Computed values

Sc6C2S (P-31m, trigonal) by r²SCAN → EFG tensor eigenvalue Vzz for Sc 3.10 ×10²¹ V/m², scandium electric field gradient (EFG) asymmetry parameter 0.53, magnitude of the Sc quadrupole coupling constant 16.5 MHz, highest pure quadrupole resonance frequency of scandium 3.43 MHz, EFG tensor eigenvalue Vzz for C 0.10 ×10²¹ V/m², carbon electric field gradient (EFG) asymmetry parameter 0.00
KOs2O8 (P-1, triclinic) by r2SCAN+rVV10 → EFG tensor eigenvalue Vzz for K -1.98 ×10²¹ V/m², potassium electric field gradient (EFG) asymmetry parameter 0.55, magnitude of the K quadrupole coupling constant 2.89 MHz, highest pure quadrupole resonance frequency of potassium 1.52 MHz
Eu3GaO6 (Cmc2_1, orthorhombic) by r²SCAN → EFG tensor eigenvalue Vzz for Ga -4.64 ×10²¹ V/m², gallium electric field gradient (EFG) asymmetry parameter 0.66, magnitude of the Ga quadrupole coupling constant 19.2 MHz, highest pure quadrupole resonance frequency of gallium 10.3 MHz
Pd2ZrAl (P4/mmm) by r²SCAN → EFG tensor eigenvalue Vzz for Pd -3.42 ×10²¹ V/m², palladium electric field gradient (EFG) asymmetry parameter 0.00, magnitude of the Pd quadrupole coupling constant 54.5 MHz, highest pure quadrupole resonance frequency of palladium 16.4 MHz, EFG tensor eigenvalue Vzz for Zr -6.64 ×10²¹ V/m², zirconium electric field gradient (EFG) asymmetry parameter 0.00
MnNi5 (P-62m, hexagonal) by r²SCAN → EFG tensor eigenvalue Vzz for Mn 0.57 ×10²¹ V/m², manganese electric field gradient (EFG) asymmetry parameter 0.00, magnitude of the Mn quadrupole coupling constant 4.55 MHz, highest pure quadrupole resonance frequency of manganese 1.37 MHz
CsCuZrTe2S (Cmcm, orthorhombic) by r2SCAN+rVV10 → EFG tensor eigenvalue Vzz for Cs 8.96 ×10²¹ V/m², cesium electric field gradient (EFG) asymmetry parameter 0.12, magnitude of the Cs quadrupole coupling constant 0.743 MHz, highest pure quadrupole resonance frequency of cesium 0.159 MHz, EFG tensor eigenvalue Vzz for Cu 3.16 ×10²¹ V/m², copper electric field gradient (EFG) asymmetry parameter 0.81
Ti2AuAl3 (R-3m, rhombohedral) by r²SCAN → EFG tensor eigenvalue Vzz for Ti -1.46 ×10²¹ V/m², titanium electric field gradient (EFG) asymmetry parameter 0.00, magnitude of the Ti quadrupole coupling constant 8.72 MHz, highest pure quadrupole resonance frequency of titanium 1.87 MHz, EFG tensor eigenvalue Vzz for Al 0.35 ×10²¹ V/m², aluminum electric field gradient (EFG) asymmetry parameter 0.71
Tl2CuNiCl6 (I4/mmm) by r2SCAN+U → EFG tensor eigenvalue Vzz for Ni -7.77 ×10²¹ V/m², nickel electric field gradient (EFG) asymmetry parameter 0.00, magnitude of the Ni quadrupole coupling constant 30.4 MHz, highest pure quadrupole resonance frequency of nickel 15.2 MHz
CsCeCoS3 (Cmcm, orthorhombic) by r2SCAN+rVV10 → EFG tensor eigenvalue Vzz for Cs 6.08 ×10²¹ V/m², cesium electric field gradient (EFG) asymmetry parameter 0.94, magnitude of the Cs quadrupole coupling constant 0.504 MHz, highest pure quadrupole resonance frequency of cesium 0.098 MHz, EFG tensor eigenvalue Vzz for Co 1.98 ×10²¹ V/m², cobalt electric field gradient (EFG) asymmetry parameter 0.89
TlAgSnBr6 (P-31c, trigonal) by r2SCAN+rVV10 → EFG tensor eigenvalue Vzz for Br 36.4 ×10²¹ V/m², bromine electric field gradient (EFG) asymmetry parameter 0.42, magnitude of the Br quadrupole coupling constant 272 MHz, highest pure quadrupole resonance frequency of bromine 140 MHz
LaPd2In2 (P21/m) by r²SCAN → EFG tensor eigenvalue Vzz for La 6.83 ×10²¹ V/m², lanthanum electric field gradient (EFG) asymmetry parameter 0.07, magnitude of the La quadrupole coupling constant 34.0 MHz, highest pure quadrupole resonance frequency of lanthanum 7.28 MHz
MgRh2Zn8 (C2/m, monoclinic) by r²SCAN → EFG tensor eigenvalue Vzz for Mg -1.58 ×10²¹ V/m², magnesium electric field gradient (EFG) asymmetry parameter 0.58, magnitude of the Mg quadrupole coupling constant 7.59 MHz, highest pure quadrupole resonance frequency of magnesium 2.15 MHz, EFG tensor eigenvalue Vzz for Rh -1.81 ×10²¹ V/m², rhodium electric field gradient (EFG) asymmetry parameter 0.83